Zn2HgTe3 (0 1 0) surface (space group Cc) | r2SCAN+rVV10 (remark: on (010), S next to Zn, H to Te) | barrier to splitting gaseous H2S in the try's functional 0.36 eV | barrier to splitting adsorbed H2S in the try's functional 1.04 eV | transition-state energy for splitting H2S in the try's functional 0.36 eV | energy of H2S's fragments side by side in the try's functional 0.09 eV
Cd2PdMg2 (2 1 1) surface (space group I4/mmm) | r2SCAN | work function 3.9 eV